According to PBE+D3(BJ), a substitutional Ge impurity at the Sb site (GeSb) (site 5 of 8) in Sb4Se3Te3 [Pm] (sublattice concentration 1/16) has a cell length a of 11.48 angstrom, a b-axis lattice constant of 4.081 angstrom, a cell length c of 12.37 angstrom, an avg. dopant–NN distance (6 neighbors) of 2.921 angstrom and a relative change in volume per atom of -1.032 %.

According to rev-vdW-DF2, a 2D slab of GeBiSbTe4 [R3m] (number of layers: 1) has a mean nearest-neighbour distance of 2.999 angstrom, a vertical height h between the lowest and highest atoms of 11.23 angstrom and a cell length a of 4.271 angstrom.

According to PET-OMat-S+D3(BJ) (machine-learned potential), InGa2AlS6 [R3] has a formation enthalpy of -0.8 eV per atom.

According to PBE, Ti2HfVO8 [Pm] has a volume of 18 Å^3/atom.